Simulation summary

At the HSE06+D3(BJ) level, VMoS2Te2 (R3m) (on the lattice of WMoS2Te2) shows a calculated E_gap of 0.00 eV.

At the PBEsol+D3(BJ) level, BaZnInGa2 (Imm2) shows a density of electronic states g(E) within roughly 0.2 eV on either side of the Fermi level of 0.339 states/eV per atom.

According to DFT (PBEsol), Cu3CoPt2Ni2 (Pmmm) has a net magnetization of 0.39 Bohr magnetons per atom.

At the DFT (PBEsol) level, PbCdSe2 (P3m1) (at 2 GPa) shows a hole eff. mass (directional harmonic avg.) of 0.828 m_0.

According to hybrid DFT (HSE06), La2NiHfO6 (R-3) (remark: not the ground state) has a D_calc of 7.831 g/cm^3, an average nearest-neighbor distance ⟨dNN⟩ of 2.125 Å, a lattice constant a of 5.731 Å, a unit-cell parameter c of 13.66 Å and an average distance from the Hf site to its 6 nearest neighbors of 2.063 Å.

According to DFT (r2SCAN), Ag5Cu3 (P2/m) has a min. Cu–1NN distance of 2.487 Å and a distance from Cu to its farthest first-shell neighbor of 3.103 Å.

At the AM05 level, MnPt2Sn (Fm-3m) shows a density of electronic states g(E) within roughly 0.2 eV on either side of the Fermi level of 0.501 states/eV per atom, an avg. Fermi velocity vF of 6.622 10⁵ m/s, a spin polarisation near the Fermi level of -20.07 % and a largest local spin magnetic moment μ_spin of 3.981 μB.

According to DFT (LDA), Na2FeGeS4 (C2) (spins up-up-down) has a largest local spin magnetic moment μ_spin of 3.148 μB and an energy relative to the FM-initialized state of 1.248 meV per Fe atom.

At the HSE06+D3(BJ) level, ZrSnS2Se2 (Cm) shows an atomic volume of 23.2 Å³ per atom.

According to DFT (PBEsol), Mg3Pt4Ga (P4/mmm) has a D_calc of 12.62 g/cm^3, an average nearest-neighbor distance ⟨dNN⟩ of 2.690 Å, a lattice constant a of 2.927 Å, a unit-cell parameter c of 14.18 Å and an average distance from the Pt site to its first coordination shell of 2.829 Å.

According to DFT (r2SCAN), CuZn7 (R-3m) has an atomic volume of 13.7 Å³ per atom.

According to HSE06+D3, PS3F (Pc) (+1.2% biaxial strain in the (100) plane) has a calculated E_gap of 3.38 eV.

At the PBE0 level, BaCrPO6 (P312) shows a net magnetization of 0.11 Bohr magnetons per atom.

At the hybrid DFT (HSE06) level, ScAuV2O7 (C2) (remark: doubtful: two programs disagree under PBEsol) shows an average distance from the Au site to its 4 nearest neighbors of 2.412 Å.

At the SCAN level, MoIn2SbO8 (Cmmm) shows a largest local spin magnetic moment μ_spin of 0.860 μB.

According to MS2, PbHfSiO5 (C2/c) (remark: doubtful: it includes the strain energy of another functional's geometry) has an E_form of -2.80 eV atom⁻¹.

At the DFT (PBEsol) level, Ni2AuSn4 (R-3m) (+2.4% biaxial strain in the (11-20) plane) shows an atomic volume of 19.9 Å³ per atom.

According to hybrid DFT (HSE06), Ag7Co3 (C2/m) (remark: doubtful: it includes the strain energy of another functional's geometry) has an E_form of 0.05 eV atom⁻¹.

At the rVV10 level, C14H8CuP6O2 (P-1) (at 3 GPa) shows a lattice constant a of 4.145 Å, a b-axis lattice constant of 6.928 Å, a unit-cell parameter c of 12.94 Å, a D_calc of 2.169 g/cm^3 and an average nearest-neighbor distance ⟨dNN⟩ of 1.311 Å.

At the r2SCAN+D3(BJ) level, NbW3SSe7 (Cm) shows a D_calc of 8.290 g/cm^3, an average nearest-neighbor distance ⟨dNN⟩ of 2.505 Å, a lattice constant a of 26.40 Å, a b-axis lattice constant of 3.322 Å, a unit-cell parameter c of 5.752 Å and a β angle of the conventional unit cell of 102.5 deg.

At the HSE06+D3 level, C2H6Hg (P21/c) (at 1 GPa) shows a distance from H to its farthest first-shell neighbor of 1.091 Å and a volumetric strain of -9.627 %.

At the DFT (PBEsol) level, Al5PtCo2 (I4/mmm) shows a density of electronic states g(E) within roughly 0.2 eV on either side of the Fermi level of 0.509 states/eV per atom, a shear modulus (VRH average) of 58.95 GPa, a modulus of elasticity (Hill average) of 157.3 GPa, a second-order elastic constant C11 of 268.8 GPa, a second-order elastic constant C12 of 85.77 GPa and a second-order elastic constant C13 of 143.1 GPa.

According to PET-OMat-S (machine-learned potential), NbAu (P4/mmm) (remark: without LO-TO splitting) has a maximum zone-center phonon frequency (no LO-TO splitting) of 176 cm⁻¹.

At the DFT (r2SCAN) level, TiOsFeAl (F-43m) shows an atomic volume of 13.4 Å³ per atom.